First-principles data

| Formula | Space group | Case | Functional | Density of states within about 0.4 eV of the Fermi level [states/eV per atom] | Spin polarisation near the Fermi level [%] | Largest spin moment on one atom [μB] |
|---|---|---|---|---|---|---|
| trigonal Ba3SrRh2O9 | No. 164 | at 3 GPa | r²SCAN | 0.323 | -91.87 | 1.109 |